First-principles data

pristine monoclinic HfO2(001), F atom (in F5W; bonded to W, and to 2 Hf of the surface) of reacted WF6 (split into F5OW (with O from the slab, on Hf) and F (on Hf)), adsorbed at a surface density of 0.95 × 10¹⁴ per cm²
functional: HSE06 ΔSCF on r2SCAN+rVV10 geometries
remark: not checked against measurements; the surface is metastable, as it has a lower form; other products may be lower
ΔBE(F 1s) vs. F bonded to W in WF6(g): -0.96 eV

hydroxylated α-Al2O3(0001) surface with 15.3 bridging OH groups per nm², F atom (bonded to B; accepting 2 H bonds from O; one of 3 alike) of intact adsorbed BF3, adsorbed at a surface density of 0.73 × 10¹⁴ per cm²
functional: PBEsol ΔSCF on r2SCAN+rVV10 geometries
remark: not checked against measurements
ΔBE(F 1s) vs. F bonded to B in BF3(g): -4.21 eV

bare (110) face of RuAl, F atom (in F3S; bonded to S; one of 3 alike) of reacted SF6 (split into F3S (on Ru), 2 × F (on Al and Ru) and F (on Al)), adsorbed at a surface density of 1.00 × 10¹⁴ per cm²
functional: r2SCAN ΔSCF on r2SCAN+rVV10 geometries
remark: not checked against measurements; other products may be lower
F 1s binding energy plus the adsorbate-free surface's work function minus the 1s binding energy of F bonded to S in gaseous SF6: -4.18 eV
F 1s BE shift, initial-state part (adsorbate-free surface WF added, reference: F bonded to S in gas-phase SF6): -0.56 eV
final-state relaxation contribution to the F 1s chemical shift from fluorine bonded to sulfur in the free SF6 molecule, vacuum-referenced by adding the adsorbate-free surface's work function: -3.62 eV

(101) surface of α-cristobalite SiO2 with a single-silanol density of 4.9 nm⁻², F atom (bonded to Hf; one of 4 alike) of intact adsorbed HfF4, adsorbed at a surface density of 0.61 × 10¹⁴ per cm²
functional: PBEsol ΔSCF on r2SCAN+rVV10 geometries
remark: not checked against measurements
ΔBE(F 1s) vs. F bonded to Hf in HfF4(g): -1.66 eV

4H-SiC, F in an interstitial position (F_{i}), 4H polytype, charge +1, atom: F with 1 C at 1.50 Å and 1 Si at 1.68 Å, part of the defect
functional: PBEsol ΔSCF on r2SCAN geometries
remark: such values missed their lab check, which had only other elements
F 1s core-level shift with respect to F_C in the +1 charge state: 0.54 eV

baddeleyite (ZrO2), complex of a Ge-on-Zr substitution and a F-on-O substitution (GeZr–FO), charge +1, on the O site with 3 Zr at 2.05 to 2.16 Å, atom: F with 2 Zr at 2.20 to 2.27 Å, 1 Ge at 2.39 Å and 5 O at 2.60 to 2.80 Å, part of the defect
functional: HSE06 ΔSCF on r2SCAN geometries
remark: such values missed their lab check, which had only other elements
F 1s core-level shift with respect to F_O in the +1 charge state: -0.94 eV

diamond cubic Si (space group Fd-3m), Se on Si's site next to interstitial F, charge +1, atom: F with 1 Si at 1.62 Å, part of the defect
functional: PBEsol ΔSCF on r2SCAN geometries
remark: such values missed their lab check, which had only other elements; one k-point can split like atoms by about 0.3 eV
F 1s core-level binding energy shift relative to interstitial F in charge state +1: -1.98 eV

Mo(110), with half a layer of O in threefold hollows (2×1), F atom (in F5W; bonded to W; one of 3 alike) of the adsorbed product of the step WF6 → WF5* + F*, coverage 0.89 per nm²
functional: PBEsol ΔSCF on r2SCAN+rVV10 geometries
remark: not checked against measurements; the product may have lower forms
F 1s binding energy plus the adsorbate-free surface's work function minus the 1s binding energy of F bonded to W in gaseous WF6: -3.97 eV

bare C54-TiSi2(001), F atom (bonded to Mo, and to 2 Ti of the surface) of intact adsorbed MoF6, coverage 0.64 per nm²
functional: r2SCAN ΔSCF on r2SCAN+rVV10 geometries
remark: not checked against measurements; the thin slab distorts; the surface is metastable, as it has a lower form; partly dissociated, with a bond stretched by over 18%; at best metastable, as a reacted form is lower; a bond of the surface opens
F 1s binding energy plus the adsorbate-free surface's work function minus the 1s binding energy of F bonded to Mo in gaseous MoF6: -4.09 eV
F 1s BE shift, initial-state part (adsorbate-free surface WF added, reference: F bonded to Mo in gas-phase MoF6): -1.49 eV
final-state relaxation contribution to the F 1s chemical shift from fluorine bonded to molybdenum in the free MoF6 molecule, vacuum-referenced by adding the adsorbate-free surface's work function: -2.60 eV

pristine Ru(0001), F atom (in F5Mo; bonded to Mo, and to Ru of the surface; F-Mo 2.11 Å, F-surface Ru 2.16 Å; one of 2 alike) of the adsorbed product of the step MoF6 → MoF5* + F*, adsorbed at a surface density of 0.99 × 10¹⁴ per cm²
functional: RPBE ΔSCF on r2SCAN+rVV10 geometries
remark: not checked against measurements; the product may have lower forms
F 1s binding energy plus the adsorbate-free surface's work function minus the 1s binding energy of F bonded to Mo in gaseous MoF6: -4.69 eV

amorphous InGaZnO4 surface with OH at an areal density of 6.9 nm⁻², F atom (bonded to Ga of the surface; accepting an H bond from O) of reacted HF (split into F (on Ga) and H (on O)), adsorbed at a surface density of 0.86 × 10¹⁴ per cm²
functional: HSE06 ΔSCF on r2SCAN+rVV10 geometries
remark: not checked against measurements; one small patch, and a learned potential made the glass; the surface is metastable, as it has a lower form; other products may be lower
ΔBE(F 1s) vs. F bonded to H in HF(g): -5.13 eV

diamond-cubic Ge, complex of F in an interstitial position and As on a lattice site (F_{i}–As_{Ge}), at the measured lattice, charge 0, atom: F with 4 Ge at 2.02 to 2.52 Å, part of the defect
functional: PBEsol ΔSCF on r2SCAN geometries
remark: such values missed their lab check, which had only other elements; one k-point can split like atoms by about 0.3 eV
F 1s core-level binding energy shift relative to interstitial F in charge state -1: 0.93 eV

bare Cu(111), F atom (bonded to 3 Cu of the surface) of reacted FNO (split into F (on Cu) and NO (on Cu)), coverage 1.14 per nm²
functional: r2SCAN ΔSCF on r2SCAN+rVV10 geometries
remark: not checked against measurements; other products may be lower
F 1s binding energy plus the adsorbate-free surface's work function minus the 1s binding energy of F bonded to N in gaseous FNO: -3.90 eV
F 1s BE shift, initial-state part (adsorbate-free surface WF added, reference: F bonded to N in gas-phase FNO): -0.68 eV
final-state relaxation contribution to the F 1s chemical shift from fluorine bonded to nitrogen in the free FNO molecule, vacuum-referenced by adding the adsorbate-free surface's work function: -3.22 eV

NiSi(010) (clean surface, Pnma indexing, b = shortest axis), F atom (bonded to N; one of 3 alike) of intact adsorbed NF3, adsorbed at a surface density of 0.89 × 10¹⁴ per cm²
functional: PBEsol ΔSCF on r2SCAN+rVV10 geometries
remark: not checked against measurements; the thin slab distorts; the surface is metastable, as it has a lower form; at best metastable, as a reacted form is lower
F 1s binding energy plus the adsorbate-free surface's work function minus the 1s binding energy of F bonded to N in gaseous NF3: -3.62 eV

bare (110) face of NiAl, F atom (bonded to C) of intact adsorbed CF, adsorbed at a surface density of 1.08 × 10¹⁴ per cm²
functional: PBEsol ΔSCF on r2SCAN+rVV10 geometries
remark: not checked against measurements; at best metastable, as a reacted form is lower
F 1s binding energy plus the adsorbate-free surface's work function minus the 1s binding energy of F bonded to H in gaseous HF: -4.51 eV

bare Ir(111), F atom (bonded to Ti; one of 2 alike) of intact adsorbed TiF4, coverage 0.98 per nm²
functional: RPBE ΔSCF on r2SCAN+rVV10 geometries
remark: not checked against measurements
F 1s binding energy plus the adsorbate-free surface's work function minus the 1s binding energy of F bonded to Ti in gaseous TiF4: -3.97 eV

β-Si3N4(0001) with 6.0 NH2 and 6.0 NH per nm², F atom (in F5H5HfN3W; bonded to W and Hf) of the adsorbed product of the step Hf-N-H* + WF6 → Hf-N-WF5* + HF (earlier: HfCl4 binds at N-H and loses Cl as HCl, then NH3 replaces the grafted group's Cl with NH2, releasing HCl (three times)), coverage 0.67 per nm²
functional: HSE06 ΔSCF on r2SCAN+rVV10 geometries
remark: not checked against measurements; the product may have lower forms
ΔBE(F 1s) vs. F bonded to W in WF6(g): -4.66 eV